Calculated properties

Crystal & Space group & Method & Result \\
\hline
K2SnO3 & Pnma & r2SCAN & splitting of the top two valence bands 0.00 eV \\
CsCr2SnO8 & C2/m, no. 12 & HSE06 & computed bandgap Eg for a single spin orientation 4.42 eV \\
Y2Au2Zn3 & C2/m & r2SCAN & heat of formation -0.63 eV atom⁻¹ \\
InSiSe3 & C2/m, no. 12 & r²SCAN+rVV10 & K/G 2.52; speed of sound (longitudinal) 2.83 km s⁻¹; transverse elastic wave velocity vt 1.44 km s⁻¹; mean acoustic wave velocity 1.62 km s⁻¹; Debye temperature TD 164 K; minimum lattice thermal conductivity κ_min 0.37 W/mK \\
Li2Mn(SO4)2·2H2O & P21/c, no. 14 & r²SCAN+U+rVV10 & electron effective mass along c 0.56 m₀; electron effective mass me* along the b direction 0.64 m₀; electron effective mass perpendicular to the bc plane 0.70 m₀ \\
Remeika phase Sr3Ir4Sn13 & - & r2SCAN & cell volume per atom 24.1 Å³/atom \\
Ru2Rh3 & C2/m, no. 12 & r2SCAN & spectral width of the indefinite-permittivity range 0.00 eV; average interband contribution to Im(ε) in the 800–2500 nm range 91 \\
LaPd8Bi2 & Immm, no. 71 & r2SCAN & plasma energy 3.13 eV; rms band velocity at the Fermi level 4.07 ×10⁵ m/s; product of resistivity and mean free path 22.7 ×10⁻¹⁶ Ω m²; smallest principal plasma frequency 2.24 eV; maximum plasma energy ħω_p 3.54 eV; resistivity–mean free path product along the best axis 18.9 ×10⁻¹⁶ Ω m² \\
KLiFeBr4 & I-4, no. 82 & r²SCAN+U+rVV10 & E_hull 97 meV per atom; calculated density 3.14 g cm⁻³ \\
CsRbPb2Bi2 & Imm2 & r²SCAN+rVV10 & hole mass along the b-axis 0.10 m₀; c-axis hole mass mh,c 3.5 m₀ \\
Y2Ag3 & I4/mmm, no. 139 & r2SCAN & cell volume per atom 22.3 Å³/atom \\
C26H38N4O8P2 & P-1, no. 2 & r²SCAN+rVV10 & hole effective mass mh* at 2° to the [1−10] axis 7.8 m₀; hole effective mass mh* at 20° to the [110] axis 16 m₀ \\
Ba2CaIr & Immm, no. 71 & r²SCAN+rVV10 & average interband contribution to Im(ε) in the 800–2500 nm range 19 \\
CaAl2I8 & C2/m, no. 12 & r²SCAN+rVV10 & unsigned quadrupole coupling constant (QCC) of Al 3.62 MHz; highest nuclear quadrupole resonance frequency of aluminum 1.06 MHz \\
MgCdBr4 & C2/m, no. 12 & r²SCAN+rVV10 shifted to the HSE06 gap & direct absorption edge (α = 1 μm⁻¹) 4.58 eV; computed E_onset − Eg 0.23 eV; direct absorption edge (α = 10 μm⁻¹) 5.23 eV; absorption coefficient at 589 nm from direct transitions 0.00 per μm; η_max of an ideal 0.5 μm thick solar cell (direct transitions only) 0.0 % \\
Tm5Si3C & P63/mcm, no. 193 & r2SCAN & average interband contribution to Im(ε) in the 800–2500 nm range 22 \\